Simulation summary

Calculations on bismuth-I (-1% biaxial strain in the (0001) plane) with vdW-DF yield a minimum optical phonon frequency ω_min at the Γ point (imaginary modes negative) of 93.48 cm-1.
With SevenNet-0 (machine-learned potential), we obtain for Sn3Si7 (Imm2) a bulk modulus B0 of 65 GPa.
With PBEsol+U, we obtain for lead titanate (Pm-3m) (on the lattice of PbZrO3) a calculated band gap of 1.84 eV.
Calculations on KLiNb2O6 (R32) (at 6 GPa) with HSE06@PBE yield a calculated band gap of 3.92 eV.
Calculations on SnGeSi2O8 (Pm) (-2% biaxial strain in the (010) plane) with HSE06@PBE yield a calculated minimum direct band gap of 4.147 eV.
Calculations on Mn2FePt9 (P4/mmm) with SevenNet-0 (machine-learned potential) (remark: without LO-TO splitting) yield a highest optical phonon frequency at Γ of 180 cm-1.
With rSCAN, we obtain for rutile FeF2 (P42/mnm) (+2% biaxial strain in the (001) plane, other dimensions held) a magnetic moment per atom of 0.00 μ_B/atom. As measured, FeF2 (amorphous) has a saturation moment per atom of 1.3 μB (film, approximate; saturated at high field, below 21 K, magnetization).
Calculations on B4SbAs2P (P-42m) with LDA (remark: doubtful) yield an electron band mass of 0.30 m0.
With PBEsol, we obtain for pyrite-type MgTe2 (Pa-3) (-1.5% biaxial strain in the (111) plane) (remark: doubtful) a low-frequency dielectric constant of 14.7.
With r²SCAN, we obtain for Mn5CdSe (P4/mmm) a magnetic moment per atom of 0.00 μ_B/atom.
With revTPSS, we obtain for InAlAs2 (Pmn2_1) a V/N of 25.5 Å^3/atom.
Calculations on ScAlN2 (P-3m1) (+1.8% shear strain between [1-100] and [0001]) with PBEsol yield a ⟨dNN⟩ of 2.115 angstrom, a shortest Sc–neighbor distance in the first coordination shell of 2.176 angstrom and a distance from scandium to the furthest atom in its first coordination sphere of 2.203 angstrom.
With LDA, we obtain for Ge3Ta5C5Sn3 (P3m1) a DOS near EF (about ±0.4 eV) of 0.555 states/eV per atom.
Calculations on GeSi5N8 (I-4) (at 12 GPa) with PBEsol yield a V/N of 9.5 Å^3/atom.
Calculations on Pd4GeSi (C2/m) with PBEsol yield a V/N of 15.6 Å^3/atom.
With PBEsol, we obtain for Sc2TlPAs2 (P-6m2) a calculated band gap of 0.00 eV.